[DFT-r2SCAN] AlCo2Ta (P4/mmm), (110) facet, 7.9 Å slab: WF = 4.59 eV